{"formula": "reaction Ir(CH2CHCH2)2* + O* → Ir(CH2CHCH2)(CH2CHCH)* + OH* on the Ir(111) surface", "xc": "optB88-vdW//rev-vdW-DF2", "remark": "the same calculation in rev-vdW-DF2 missed its lab check; the barrier may be far too high, as the path may not begin at the reactant's lowest pose", "ΔE‡ from the separately adsorbed reactants [eV]": 1.34}
{"formula": "the reaction H2O* + O* → 2 OH* on Si-terminated Mo3Si(110)", "xc": "r2SCAN+rVV10//rev-vdW-DF2", "remark": "the same calculation in rev-vdW-DF2 missed its lab check; a lower minimum lies just before the saddle; the top lies below the separated reactants or products", "ΔE‡ from the separately adsorbed reactants [eV]": -0.23}
{"formula": "reaction N2H4* + F* → NH2NH* + HF* on the Rh(111) surface", "xc": "RPBE//rev-vdW-DF2", "remark": "a lower minimum lies just before the saddle; the top lies below the separated reactants or products", "ΔE‡ from the separately adsorbed reactants [eV]": -0.20}
{"formula": "reaction Mo((CH3)3CN)2(N(CH3)2)2* + H* → Mo((CH3)3CN)2(N(CH3)2)* + HN(CH3)2* on Si-terminated tetragonal MoSi2(112)", "xc": "r2SCAN+rVV10//rev-vdW-DF2", "remark": "the same calculation in rev-vdW-DF2 missed its lab check; the barrier may be far too high, as the path may not begin at the reactant's lowest pose", "ΔE‡ from the separately adsorbed reactants [eV]": 1.73}
{"formula": "reaction HCOOH* + Cl* → HCOO* + HCl* on the Ru(0001) surface", "xc": "optB88-vdW//rev-vdW-DF2", "remark": "the same calculation in rev-vdW-DF2 missed its lab check", "ΔE‡ from the separately adsorbed reactants [eV]": 0.89}
{"formula": "the reaction CoCp2* + H* → Co(Cp)* + CpH* on Al/Co-terminated CoAl(110)", "xc": "rev-vdW-DF2", "remark": "this method missed its lab check; the program warned about an electronic state; the path may rise further; a lower path, on which other bonds change too, may exist; only an estimate, as no saddle converged", "ΔE‡ from the separately adsorbed reactants [eV]": 1.50}
{"formula": "TaI5* + AlCl3* → AlCl3I* + TaI4* on Al3Ta(110) (Al termination)", "xc": "r2SCAN+rVV10//rev-vdW-DF2", "remark": "the same calculation in rev-vdW-DF2 missed its lab check; close to its periodic image, so may depend on the cell's size; further bonds break past the saddle", "ΔE‡ from the separately adsorbed reactants [eV]": 0.68}
{"formula": "Ti(NH2)Br3* + H* -> Ti(NH2)Br2* + HBr* on N/Ti-terminated TiN (100)", "xc": "rev-vdW-DF2", "remark": "this method missed its lab check; freeing the products takes more than this barrier; only an estimate, as no saddle converged; a reactant or product has no intact minimum", "ΔE‡ from the separately adsorbed reactants [eV]": 2.09}
{"formula": "the reaction NH3* + Cl* → NH2* + HCl* on Al-terminated θ-CuAl2(001)", "xc": "RPBE//rev-vdW-DF2", "remark": "a lower minimum lies just before the saddle", "ΔE‡ from the separately adsorbed reactants [eV]": 1.65}
{"formula": "reaction Mo(C6H6)* + O* → Mo(cyclo[CCHCHCHCHCH])* + OH* on Mo(321)", "xc": "RPBE//rev-vdW-DF2", "remark": "the barrier may be far too high, as the path may not begin at the reactant's lowest pose", "ΔE‡ from the separately adsorbed reactants [eV]": 1.16}
{"formula": "WO2Cl2* + BH2* → WO2Cl* + BH2Cl* on W(110)", "xc": "r2SCAN+rVV10//rev-vdW-DF2", "remark": "the same calculation in rev-vdW-DF2 missed its lab check; a pose with a barely broken bond is lower; an earlier saddle may be higher", "ΔE‡ from the separately adsorbed reactants [eV]": 0.73}
{"formula": "the reaction Al(CH3CH(CH2)CH3)3Cl* + Rh(CO)2* → Al(CH3CH(CH2)CH3)2Cl* + Rh(CH3CH(CH2)CH3)(CO)2* on Al/Rh-terminated RhAl(110)", "xc": "RPBE//rev-vdW-DF2", "ΔE‡ from the separately adsorbed reactants [eV]": 0.52}